Relaxed structures from a DFT study of P at the Σ13 (431)[-111] symmetric tilt grain boundary in fcc Cu

They can include metastable forms and reference structures, such as a clean host or a free molecule. Learned potentials proposed many of the starting structures, and made any amorphous part.

A bicrystal and its third vector (Cu203P), relaxed in r2SCAN:
204
Lattice="8.2576 5.2632 -0.0012 -2.0644 10.5264 -0.0009 -0.002 -0.0025 24.4194" pbc="T T T"
Cu -0.009 1.451 0
Cu 4.102 2.838 0.001
Cu 1.799 4.198 0.002
Cu 4.048 5.267 -0.002
Cu 2.057 6.72 0
Cu -0.025 8.097 0.001
Cu 6.166 8.097 0
Cu 3.862 9.462 0.002
Cu -0.077 10.527 -0.002
Cu 6.117 10.527 -0.002
Cu 4.124 11.985 -0.002
Cu 5.927 14.722 0.002
Cu 0.017 5.762 1.168
Cu 6.209 5.765 1.167
Cu 2.082 11.03 1.166
Cu 2.09 2.027 1.319
Cu 4.157 7.292 1.321
Cu 6.222 12.555 1.321
Cu -0.047 3.344 1.59
Cu 2.023 8.61 1.596
Cu 4.087 13.875 1.594
Cu 4.132 4.703 2.214
Cu 0.004 9.962 2.215
Cu 6.197 9.962 2.215
Cu 0.051 0.898 2.396
Cu 2.117 6.161 2.392
Cu 4.18 11.429 2.395
Cu 0.015 7.596 2.757
Cu 6.205 7.595 2.762
Cu 2.077 12.864 2.753
Cu 2.031 3.756 3.07
Cu 4.096 9.019 3.074
Cu 6.161 14.28 3.077
Cu 0.017 5.144 3.515
Cu 6.21 5.149 3.518
Cu 2.082 10.412 3.518
Cu 2.083 1.337 3.806
Cu 4.148 6.6 3.809
Cu 6.212 11.862 3.808
Cu 0 2.728 4.137
Cu 2.066 7.992 4.14
Cu 4.128 13.258 4.14
Cu 4.116 4.138 4.566
Cu -0.012 9.397 4.57
Cu 6.181 9.395 4.568
Cu 0.011 0.305 4.867
Cu 2.077 5.568 4.866
Cu 4.14 10.834 4.868
Cu 0.009 6.982 5.215
Cu 6.203 6.98 5.232
Cu 2.075 12.25 5.215
Cu 2.055 3.137 5.569
Cu 4.118 8.402 5.572
Cu 6.181 13.661 5.574
Cu -0.004 4.538 5.937
Cu 6.19 4.544 5.943
Cu 2.059 9.807 5.94
Cu 4.132 5.981 6.268
Cu 0 11.244 6.264
Cu 6.193 11.239 6.266
Cu 0.006 2.122 6.625
Cu 2.068 7.389 6.627
Cu 4.135 12.654 6.633
Cu 4.117 3.541 6.986
Cu -0.015 8.799 6.992
Cu 6.18 8.797 6.988
Cu 2.051 4.953 7.334
Cu 4.112 10.224 7.343
Cu 6.179 15.479 7.332
Cu 0.004 6.38 7.635
Cu 2.075 11.654 7.638
Cu 6.206 6.378 7.678
Cu 4.118 7.8 8.049
Cu 2.061 2.531 8.058
Cu 6.186 13.043 8.059
Cu -0.019 3.917 8.396
Cu 2.039 9.193 8.402
Cu 4.106 14.458 8.409
Cu 4.116 5.379 8.691
Cu -0.014 10.642 8.687
Cu 6.166 10.629 8.693
Cu 0.033 1.501 9.123
Cu 2.078 6.766 9.113
Cu 4.158 12.042 9.144
Cu 4.104 2.929 9.449
Cu 6.169 8.18 9.441
Cu -0.018 8.175 9.452
Cu 2.017 4.366 9.814
Cu 4.064 9.635 9.817
Cu 6.17 14.855 9.771
Cu -0.015 5.806 9.988
Cu 2.053 11.099 10.002
Cu 6.212 5.826 10.079
Cu 4.12 7.197 10.545
Cu 2.082 1.916 10.611
Cu 6.233 12.414 10.631
Cu -0.041 3.234 10.889
Cu 2.017 8.491 10.881
Cu 4.094 13.759 10.891
Cu 4.107 4.773 11.042
Cu -0.023 10.026 11.041
Cu 6.163 9.983 11.044
Cu 0.237 1.054 12.21
Cu 2.058 3.815 12.209
P 6.264 5.182 12.209
Cu 0.048 5.271 12.211
Cu 2.318 6.335 12.205
Cu 6.184 7.589 12.209
Cu 0.004 7.701 12.208
Cu 4.127 9.026 12.209
Cu 2.154 10.498 12.212
Cu 4.389 11.569 12.204
Cu 2.052 12.92 12.206
Cu 6.183 14.345 12.209
Cu 4.104 4.771 13.375
Cu -0.025 10.024 13.38
Cu 6.161 9.982 13.374
Cu -0.042 3.234 13.532
Cu 2.015 8.488 13.538
Cu 4.093 13.757 13.524
Cu 2.082 1.914 13.805
Cu 6.231 12.412 13.786
Cu 4.118 7.195 13.872
Cu 6.209 5.824 14.339
Cu -0.017 5.804 14.434
Cu 2.051 11.097 14.417
Cu 2.015 4.364 14.605
Cu 4.062 9.632 14.601
Cu 6.168 14.853 14.647
Cu 4.102 2.926 14.969
Cu -0.021 8.173 14.968
Cu 6.167 8.178 14.976
Cu 0.03 1.499 15.296
Cu 2.075 6.764 15.307
Cu 4.156 12.041 15.272
Cu 4.113 5.377 15.727
Cu -0.017 10.64 15.729
Cu 6.163 10.627 15.725
Cu -0.022 3.915 16.024
Cu 2.036 9.191 16.019
Cu 4.104 14.456 16.007
Cu 2.058 2.529 16.359
Cu 4.115 7.797 16.368
Cu 6.183 13.041 16.358
Cu 6.204 6.375 16.74
Cu 0.002 6.378 16.787
Cu 2.072 11.652 16.779
Cu 2.048 4.951 17.084
Cu 4.109 10.222 17.075
Cu 6.176 15.477 17.085
Cu 4.114 3.539 17.431
Cu -0.018 8.797 17.429
Cu 6.177 8.795 17.43
Cu 0.003 2.12 17.795
Cu 2.065 7.387 17.794
Cu 4.133 12.652 17.782
Cu 4.129 5.979 18.149
Cu -0.003 11.241 18.152
Cu 6.19 11.237 18.151
Cu -0.007 4.536 18.483
Cu 6.187 4.542 18.474
Cu 2.056 9.804 18.48
Cu 2.052 3.135 18.848
Cu 4.115 8.4 18.846
Cu 6.178 13.659 18.843
Cu 0.007 6.98 19.206
Cu 6.2 6.977 19.186
Cu 2.072 12.247 19.201
Cu 4.137 10.831 19.548
Cu 0.008 0.302 19.553
Cu 2.074 5.565 19.555
Cu 6.178 9.393 19.849
Cu 4.113 4.135 19.851
Cu -0.015 9.394 19.85
Cu -0.003 2.726 20.284
Cu 2.063 7.99 20.28
Cu 4.125 13.256 20.276
Cu 2.08 1.335 20.612
Cu 4.145 6.598 20.609
Cu 6.209 11.859 20.609
Cu 0.015 5.142 20.905
Cu 6.208 5.146 20.899
Cu 2.079 10.41 20.903
Cu 2.028 3.753 21.348
Cu 4.093 9.016 21.343
Cu 6.158 14.278 21.341
Cu 0.011 7.593 21.664
Cu 6.202 7.593 21.656
Cu 2.074 12.862 21.663
Cu 0.048 0.895 22.024
Cu 2.114 6.158 22.027
Cu 4.177 11.426 22.021
Cu 4.13 4.701 22.202
Cu 0.002 9.959 22.204
Cu 6.194 9.96 22.201
Cu -0.05 3.341 22.831
Cu 2.02 8.607 22.826
Cu 4.084 13.872 22.823
Cu 2.087 2.024 23.099
Cu 4.154 7.29 23.097
Cu 6.218 12.552 23.097
Cu 6.206 5.762 23.25
Cu 2.079 11.027 23.25
Cu 0.014 5.759 23.252

A bicrystal and its third vector (Cu67P), relaxed in r2SCAN:
68
Lattice="6.1932 0 -0.0005 2.0644 5.2632 -0.0009 -0.0019 -0.0036 24.419" pbc="T T T"
Cu 1.982 0.013 0
Cu 6.182 1.466 0
Cu 4.102 2.847 0.002
Cu 1.796 4.207 0.002
Cu 4.143 0.51 1.168
Cu 2.091 2.038 1.321
Cu 6.151 3.354 1.594
Cu 4.133 4.703 2.213
Cu 6.245 0.904 2.392
Cu 4.143 2.338 2.762
Cu 2.033 3.761 3.074
Cu 6.213 5.153 3.517
Cu 2.086 1.341 3.806
Cu 6.195 2.734 4.134
Cu 4.121 4.137 4.566
Cu 6.209 0.313 4.864
Cu 4.141 1.72 5.229
Cu 2.057 3.142 5.567
Cu 6.194 4.546 5.943
Cu 2.072 0.719 6.265
Cu 6.201 2.131 6.62
Cu 4.123 3.538 6.987
Cu 2.06 4.962 7.331
Cu 4.147 1.113 7.673
Cu 2.061 2.529 8.038
Cu 6.182 3.935 8.409
Cu 2.065 0.112 8.689
Cu 6.22 1.514 9.112
Cu 4.11 2.91 9.443
Cu 2.058 4.352 9.773
Cu 4.149 0.56 10.084
Cu 2.05 1.914 10.554
Cu 6.15 3.234 10.887
Cu 4.119 4.742 11.046
Cu 6.442 1.039 12.199
Cu 4.088 2.296 12.21
Cu 2.079 3.782 12.21
P 6.319 5.163 12.211
Cu 4.115 4.74 13.373
Cu 6.149 3.23 13.531
Cu 2.046 1.911 13.863
Cu 4.144 0.556 14.337
Cu 2.054 4.348 14.647
Cu 4.106 2.907 14.976
Cu 6.216 1.512 15.308
Cu 2.06 0.11 15.73
Cu 6.178 3.931 16.01
Cu 2.057 2.526 16.381
Cu 4.143 1.11 16.747
Cu 2.056 4.959 17.089
Cu 4.119 3.535 17.432
Cu 6.197 2.128 17.8
Cu 2.068 0.715 18.155
Cu 6.19 4.543 18.477
Cu 2.053 3.139 18.853
Cu 4.138 1.717 19.191
Cu 6.205 0.31 19.556
Cu 4.117 4.134 19.853
Cu 6.191 2.731 20.286
Cu 2.083 1.338 20.614
Cu 6.209 5.15 20.903
Cu 2.029 3.757 21.346
Cu 4.139 2.335 21.659
Cu 6.241 0.901 22.026
Cu 4.13 4.7 22.205
Cu 6.146 3.349 22.827
Cu 2.087 2.033 23.099
Cu 4.139 0.506 23.252
